Computed values

With DD-PBE0 on HSE06 geometries, we obtain for the vacancy-O pair (VGa–OP) in zinc-blende GaP (charge 0, spin 1, about C3v symmetry, nucleus: O with 3 Ga at 1.99 Å, part of the defect, 4.25 Å from the atom with the most spin) an isotropic ¹⁷O HFCC of 0.71 MHz, an anisotropic ¹⁷O hyperfine coupling constant b (A∥ = a + 2b) of 0.02 MHz, an oxygen-17 quadrupole coupling constant (QCC) of 7.26 MHz and a spin-up minus spin-down electron count in the atom's Voronoi cell of 0.003 electrons.
Calculations on the O-Zr pair (O$_\text{i}$–Zr$_\text{In}$) in bixbyite In$_{2}$O$_{3}$ (lowest-energy structure taken separately for each charge) with DD-r2SCAN (remark: the pair may not be bound; the supercell may bias an open shell's anisotropy; not checked against measurements) yield a lower bound over defect orientations of the formation energy change per unit tensile biaxial strain in the (001) plane, charge +2, Fermi level at VBM of -137 meV/%, a biaxial strain coefficient of the defect formation energy ((001) plane, tensile positive), highest value over all orientations, charge state +2, Fermi energy at the valence-band edge of -83 meV/%, a strain sensitivity of the defect formation energy under [110] uniaxial tensile stress, signed minimum over orientations (q = +2, Fermi level at VBM) of -75 meV/% and a max ∂E$_{form}$/∂ε for [110] uniaxial stress, tension positive, maximum taken over orientations, charge state q = +2, ε$_{F}$ = VBM of -16 meV/%.
With harmonic transition-state theory on RPBE//rev-vdW-DF2, we obtain for Si$_{3}$H$_{8}$* scission to SiH$_{3}$SiHSiH$_{3}$* + H* over Ni-terminated δ-phase Ni$_{2}$Si (100) (lattice axes b < a < c) carrying 2.9 preadsorbed PF$_{3}$ per nm² (1.05 nm² surface supercell) (remark: the layer rearranges into a higher form than its reference, and a lower one may exist; an adsorbate has partly split; it may split as it lands) a log10(k$_{f}$/s⁻¹) at 200 °C of 12.3, a log10(k$_{f}$/s⁻¹) at 300 °C of 12.5 and a log10(k$_{f}$/s⁻¹) at 400 °C of 12.6.
With HSE06 on r2SCAN geometries, we obtain for an O atom (bonded to 4 In; 3.90 Å from the defect) at interstitial H (charge +1; as a hydroxyl; nearest metals In at 2.3 Å, In at 2.5 Å, In at 2.8 Å, In at 2.8 Å and In at 2.8 Å) in a-InGaO (In:Ga = 2:1) (remark: such values missed their lab check; a learned potential made the glass) an electric quadrupole coupling constant C_Q of the O-17 nucleus of -3.59 MHz.
With GGA-PBEsol, we obtain for the band of the antisymmetric Sn-O stretch of O bonded to Hf and three Sn (the higher in wavenumber of 2 such; one mode per cell) at the reacting site after the step HfCl4 → HfCl3* + Cl* on adsorbate-free rutile SnO$_{2}$(110) (1.3 nm² supercell) (remark: not checked against measurements; the product may have lower forms; less sure, as it couples to atoms that were held; rough, from few k-points) an in-plane IR intensity per cell (x + y) of 660 km/mol.
With r²SCAN, we obtain for an In atom (neighbours O at 2.04, 2.20, 2.21, 2.35 and 2.43 Å; H at 1.89 Å; nearest metal Zn at 3.18 Å; 1.89 Å from the defect) at an O vacancy with one H 3.7 Å away (charge +1; as H on metal; the missing O was bonded to 3 In and 1 Zn; the metals nearest to the vacant site are Zn at 1.6 Å, In at 2.1 Å, In at 2.6 Å, Zn at 3.0 Å and In at 3.0 Å) in amorphous 5:1:3 indium-gallium-zinc oxide (remark: such values missed their lab check, which had only other elements; a learned potential made the glass) a ¹¹⁵In quadrupolar coupling constant C_Q of -282 MHz and an asymmetry η$_{Q}$ of the quadrupole coupling tensor of 0.68.
With LDA, we obtain for AlN with dual cation substitution by Mg (16.7%) and Ti (16.7%) in the layered-hexagonal (h-BN-type) phase, layers held planar (on a wurtzite-phase (0001) template at +2% epitaxial strain, single quasirandom Al$_{32}$Mg$_{8}$Ti$_{8}$N$_{48}$ supercell) (remark: not checked against measurements) a film energy relative to the wurtzite-type film of 85.8 meV per formula unit.
Calculations on an O atom (bonded to 1 In and 3 Zn; 2.09 Å from the defect) at interstitial H (charge -1; as a hydroxyl; nearest metals In at 2.5 Å, Zn at 2.5 Å, Zn at 2.6 Å, Zn at 2.6 Å and Zn at 2.7 Å) in a-InZnO (In:Zn = 1:3) with HSE06 on r2SCAN geometries (remark: such values missed their lab check; a learned potential made the glass; it may ionize in a larger cell; metals trap two of the electrons, and in HSE06 such forms are almost never as stable as charge +1; includes a lasting rearrangement of the glass) yield an electric quadrupole coupling constant C_Q of the O-17 nucleus of 2.39 MHz.
With r2SCAN+rVV10//rev-vdW-DF2, we obtain for CH$_{3}$O adsorbed on O-precovered (10.8 nm⁻²) Al-terminated Al$_{3}$Ta(110) (1.4 nm² surface supercell) (remark: the same calculation in rev-vdW-DF2 missed its lab check on clean surfaces; the surface itself rearranges; the layer rearranges into a lower form than its reference; the layer has a lower arrangement that the search missed) a formation energy E$_{f}$ with respect to gaseous CH$_{4}$, H$_{2}$O and H$_{2}$ of -1.66 eV and a change in adsorption energy relative to the clean surface (positive = weaker binding) of -1.28 eV.
Calculations on an O atom (bonded to 2 In and 1 Zn at 1.88 to 2.10 Å) in amorphous 2:1:2 indium-gallium-zinc oxide (pristine, quenched model 7) with LAK on r2SCAN geometries (remark: such values missed their lab check; a learned potential made the glass) yield an electric quadrupole coupling constant C_Q of the O-17 nucleus of -3.72 MHz.
With PBEsol ΔSCF on r2SCAN+rVV10 geometries, we obtain for an F atom (bonded to Ge of the surface; F-surface Ge 1.77 Å) of reacted SF4 (split into F2S (on Ge) and 2 × F (on Ge)) on unpassivated germanium (100) in the p(2×2) tilted-dimer structure (at a coverage of 0.78/nm²) (remark: not checked against measurements; other products may be lower) a core-level F 1s binding-energy shift relative to F bonded to S in gaseous SF$_{4}$, a mean over 4 such atoms of -5.38 eV.
With LAK on r2SCAN geometries, we obtain for a Zn atom (bonded to 5 O; to 4 O without the defect; 2.68 Å from the defect) at an O vacancy (charge +2; the missing O was bonded to 2 In and 2 Zn; nearest metals Zn at 2.2 Å, In at 2.5 Å, In at 2.6 Å, Zn at 2.7 Å and Zn at 3.1 Å) in a-InZnO (In:Zn = 1:2) (remark: such values missed their lab check; a learned potential made the glass) a ⁶⁷Zn quadrupole coupling constant (C_Q) of -22.7 MHz.